Within r2SCAN+rVV10, a single Ru adatom on bare CoSi2(111), ending in a Si-Co-Si trilayer (remark: functionals disagree on its spin) is found to have a nearest-neighbour distance to Si at the preferred adsorption site of 2.33 Å, an adatom z coordinate at its ground-state site, with the clean surface's topmost atom at z = 0 of 0.75 Å, a q_Bader at the most stable adsorption site of -0.61 e and an unsigned Hirshfeld spin moment of the adatom in its ground-state adsorption site of 1.08 μ_B.

Rh/Cl/Si(100)-(2×1) (single Rh adatom, one Cl per dimer atom) was studied in r2SCAN+rVV10 (remark: the adatom is metastable, as it's lower once it enters or rearranges the surface; it lies within the top layers, so is no ordinary adatom), where its nearest-neighbour distance to Si at the preferred adsorption site equals 2.35 Å, its adatom z coordinate at its ground-state site, with the clean surface's topmost atom at z = 0 equals -3.28 Å, its q_Bader at the most stable adsorption site equals -0.50 e and its unsigned Hirshfeld spin moment of the adatom in its ground-state adsorption site equals 0.45 μ_B.